Formula & Functional & Solute left in the grains [at%] \\
\hline
polycrystalline Cu containing 0.2% Ta (grain size 200 nm, Σ5(100) twist boundaries) & PBE segregation energy in McLean's isotherm & 0.164 \\